Calculated properties

Formula  Space group  Case  Method  Remark  Maximum zone-center phonon frequency (no LO-TO splitting) [1/cm]
MgO5Zr2  Cmcm  -  rigid-ion Morse (force field)  without LO-TO splitting  899
AlInN8Y6  C2/m  -  PET-MAD-S 1.6 (machine-learned potential)  without LO-TO splitting  626
GePdTi  P4/nmm  -  PET-OMAD-S (machine-learned potential)  without LO-TO splitting  333
HfSe2  P2_1/c  (100)-plane biaxial strain: -1%  PBE  without LO-TO splitting  240
cubic ReO3  Pm-3m  +0.5% biaxial strain in the (110) plane  PET-OMat-S (machine-learned potential)  without LO-TO splitting  680
Al3Mg  Cmmm  (001)-plane biaxial strain: +3%  MEAM (force field)  without LO-TO splitting  310
Nb2S5  Pmmn  -  PBEsol  without LO-TO splitting  542
Pb2FeBiO6  Fm-3m  -  MACE-MPA-0 (machine-learned potential)  not the ground state; without LO-TO splitting  644
N2SiZn  P3m1  under an applied pressure of 4.5 GPa  PBE  without LO-TO splitting  1008
GeRh6Si  P4/mmm  -  PET-OMat-S (machine-learned potential)  without LO-TO splitting  251
fluorite-type Ga2Pt  Fm-3m  (001)-plane biaxial strain: +1.6%, cell clamped out of plane  vdW-DF-cx  without LO-TO splitting  171
GaIn3Sb4  P-43m  -  LDA  doubtful; without LO-TO splitting  195
SSeSn2  P4/mmm  -1.6% axial strain in the [100] direction  WC  without LO-TO splitting  100
Mg6S2SeTe3  Cm  -  SevenNet-0 (machine-learned potential)  without LO-TO splitting  323
NaNbS2  P63/mmc  -1.2% biaxial strain in the (10-10) plane  PET-MAD-S 1.6 (machine-learned potential)  without LO-TO splitting  412
CdI2  -  two-dimensional structure, isotropic in-plane strain of +0.75%  PET-OMat-S (machine-learned potential)  without LO-TO splitting  135